First-principles data

formula & symmetry & system & theory & remark & result \\
\hline
3C-silicon carbide & F-43m & Co in an interstitial position (Co_i), defects of charge -1 at 1 × 10²⁰ cm⁻³, no scattering by free electrons or holes & HSE06 (partly with r2SCAN force constants) + T-matrix and Boltzmann transport & the same calculation in r2SCAN missed its lab check on dopants that give free carriers; the defect's scattering is probably a little low & mean phonon-defect scattering rate τ⁻¹ at a frequency of 2 THz 0.44 ns⁻¹; mean phonon-defect scattering rate τ⁻¹ at a frequency of 3 THz 3.4 ns⁻¹; mean phonon-defect scattering rate τ⁻¹ at a frequency of 4 THz 23 ns⁻¹; mean phonon-defect scattering rate τ⁻¹ at a frequency of 6 THz 330 ns⁻¹; mean phonon-defect scattering rate τ⁻¹ at a frequency of 8 THz 83 ns⁻¹; mean phonon-defect scattering rate τ⁻¹ at a frequency of 12 THz 50 ns⁻¹ \\
gas-phase protolysis NiCp(NO) + HI → NiI(NO) + CpH & - & - & ωB97X-D3(BJ) & spin-contaminated & molar reaction entropy ΔrS at T = 298 K and p = 1 bar 35.2 J/(mol K); ΔZPE of reaction 9.4 kJ mol⁻¹ \\